Simulation summary

PBEsol predicts that the band of the O-H stretch of weakly hydrogen-bonded OH bonded to Si (the higher in wavenumber of 2 such; 2 modes per cell) at the reacting site before the step O-H* + SiMe2(NMe2)2 → O-SiMe(NMe2)2* + CH4 on Q³ α-cristobalite SiO₂(101) surface (4.9 SiOH nm⁻²) (1.6 nm² cell) (remark: not checked against measurements; rough, from few k-points) has an IIR per cell (in-plane, x + y) of 790 km/mol.